First-principles data

Within rev-vdW-DF2, SiI₃OC(CH₃)(CHC(CH₃)(O)) adsorbed on Ni/Si-terminated NiSi(111) (remark: a lower, chelated state may have been missed) is found to have a maximum Si–I bond distance in the adsorbate of 2.54 Å.
SiI3OC(CH3)(CHC(CH3)(O)) adsorbed on Ru/Si-terminated CsCl-type RuSi(110) was studied in rev-vdW-DF2 (remark: a lower, chelated state may have been missed), where its maximum Si–I bond distance in the adsorbate equals 2.56 Å.
Within rev-vdW-DF2, SiI₃OC(CH₃)(CHC(CH₃)(O)) adsorbed on Co/Si-terminated CoSi(100) (remark: a lower, chelated state may have been missed) is found to have a maximum Si–I bond distance in the adsorbate of 2.56 Å.